DFT results

Compound, Theory, Remark, Result, measured
Co(101̄1) (P6₃/mmc) deposited on Si₃N₄(101̄0) (P6₃/m), r2SCAN+rVV10 with HSE06 band edges, this method failed a lab check: a barrier's change between two metals on one substrate, Schottky barrier Φn 3.60 eV; Schottky barrier Φp 2.19 eV, -
Pt(111) (Fm3̄m) deposited on NaTlO₂(101̄4) (R3̄m), r2SCAN+rVV10 with HSE06 band edges, this method failed a lab check: a barrier's change between two metals on one substrate, Schottky barrier Φn -0.219 eV; Schottky barrier Φp 2.05 eV, -
I4/mmm In(101) on Fm-3m CdF2(111), r2SCAN+rVV10 with HSE06 band edges, this method failed a lab check: a barrier's change between two metals on one substrate, Schottky barrier Φn 0.194 eV; Schottky barrier Φp 5.03 eV, -
monolayer Sb2Te3 on RuAl(110), r2SCAN+rVV10 with HSE06 band edges, "the sheet didn't stay whole; this method failed a lab check: a barrier's change between two contacts, against spectra", Schottky barrier Φn -0.132 eV; Schottky barrier Φp 0.866 eV, -
LiPb(011̄2) (R3̄m) deposited on Ta₂O₅(100) (C2/c), r2SCAN+rVV10 with HSE06 band edges, this method failed a lab check: a barrier's change between two metals on one substrate, Schottky barrier Φn 0.269 eV; Schottky barrier Φp 4.42 eV, -
"HoTl(110) (Pm3̄m) deposited on SrO(100) (Fm3̄m), lattice match 2", r2SCAN+rVV10 with HSE06 band edges, this method failed a lab check: a barrier's change between two metals on one substrate; 4f levels left out, Schottky barrier Φn -0.0893 eV; Schottky barrier Φp 4.86 eV, -
Ti(0001) (P6₃/mmc) deposited on Cu₃NbS₄(110) (P4̄3m), r2SCAN+rVV10 with HSE06 band edges, this method failed a lab check: a barrier's change between two metals on one substrate, Schottky barrier Φn 0.637 eV; Schottky barrier Φp 1.94 eV, -
ZrGe/Si(110) Schottky junction, r2SCAN with HSE06 band edges, -, Schottky barrier Φn 0.453 eV; Schottky barrier Φp 0.666 eV, -
Ti₅Ge₃/Si(110) Schottky junction, r2SCAN with HSE06 band edges, -, Schottky barrier Φn 0.314 eV; Schottky barrier Φp 0.805 eV, -
Fm-3m Cu(100) on Pnma GdAlO3(100), r2SCAN+rVV10 with HSE06 band edges, this method failed a lab check: a barrier's change between two metals on one substrate; 4f levels left out, Schottky barrier Φn 2.86 eV; Schottky barrier Φp 3.98 eV, -
monolayer Sb2Te3 on Mg(0001), r2SCAN+rVV10 with HSE06 band edges, "this method failed a lab check: a barrier's change between two contacts, against spectra", Schottky barrier Φn -0.417 eV; Schottky barrier Φp 1.15 eV, -
MnIr(110) (P4/mmm) deposited on C(110) (Fd3̄m), r2SCAN+rVV10 with HSE06 band edges, this method failed a lab check: a barrier's change between two metals on one substrate, Schottky barrier Φn 4.39 eV; Schottky barrier Φp 0.916 eV, -
Ho/AlSb(001) Schottky junction, r2SCAN with HSE06 band edges, this method failed a lab check: a barrier's change between two contacts on one III–V crystal; this method failed a lab check: a barrier's change between two nitrides or other such compounds on Si or Ge; 4f levels left out, Schottky barrier Φn 0.599 eV; Schottky barrier Φp 0.973 eV, -
I4/m Ti5Te4(110) on Imma Zn2SnO4(010) [spinel (110)], r2SCAN+rVV10 with HSE06 band edges, this method failed a lab check: a barrier's change between two metals on one substrate, Schottky barrier Φn -0.0529 eV; Schottky barrier Φp 2.87 eV, -
NiGa/CdSe(101̄0) Schottky junction, r2SCAN with HSE06 band edges, this method failed a lab check: a barrier's change between two contacts on one III–V crystal; this method failed a lab check: a barrier's change between two nitrides or other such compounds on Si or Ge, Schottky barrier Φn 0.136 eV; Schottky barrier Φp 1.28 eV, -
Al(111) (Fm3̄m) deposited on GaSe(0001) (P6̄m2), r2SCAN+rVV10 with HSE06 band edges, this method failed a lab check: a barrier's change between two metals on one substrate, Schottky barrier Φn 0.530 eV; Schottky barrier Φp 1.25 eV, "Al on GaSe: Schottky barrier for holes = 1.05 eV (single crystal, p-type, cleaved surface, internal photoemission)"
X2 oxyorthosilicate-structured Y₂SiO₅(1̄11)–CuPd(110) interface, r2SCAN+rVV10 with HSE06 band edges, -, Schottky barrier Φn 3.26 eV, -
V₃B₄(001) (Immm) deposited on SnO₂(110) (P4₂/mnm), r2SCAN+rVV10 with HSE06 band edges, this method failed a lab check: a barrier's change between two metals on one substrate, Schottky barrier Φn -0.358 eV; Schottky barrier Φp 3.21 eV, -
Zr₅Te₄(110) (I4/m) deposited on SrS(100) (Fm3̄m), r2SCAN+rVV10 with HSE06 band edges, this method failed a lab check: a barrier's change between two metals on one substrate, Schottky barrier Φn 0.859 eV; Schottky barrier Φp 2.56 eV, -
NdSe(100) (Fm3̄m) deposited on GaAs(100) (F4̄3m), r2SCAN+rVV10 with HSE06 band edges, this method failed a lab check: a barrier's change between two metals on one substrate; 4f levels left out, Schottky barrier Φn 0.688 eV; Schottky barrier Φp 0.617 eV, -
Ti(0001) (P6₃/mmc) deposited on NiO(100) (Fm3̄m), r2SCAN+rVV10 with HSE06 band edges, this method failed a lab check: a barrier's change between two metals on one substrate, Schottky barrier Φn 1.96 eV; Schottky barrier Φp 2.66 eV, -
C2/m TaSb2(001) on P63mc ZnO(11-20), r2SCAN+rVV10 with HSE06 band edges, this method failed a lab check: a barrier's change between two metals on one substrate, Schottky barrier Φn -0.0313 eV; Schottky barrier Φp 2.55 eV, -
Al(110) (Fm3̄m) deposited on AgCd₂GaS₄(100) (Pmn2₁), r2SCAN+rVV10 with HSE06 band edges, this method failed a lab check: a barrier's change between two metals on one substrate, Schottky barrier Φn 0.430 eV; Schottky barrier Φp 1.80 eV, -
Al(110) (Fm3̄m) deposited on Li₃Sb(110) (Fm3̄m), r2SCAN+rVV10 with HSE06 band edges, this method failed a lab check: a barrier's change between two metals on one substrate, Schottky barrier Φn 0.334 eV; Schottky barrier Φp 0.695 eV, -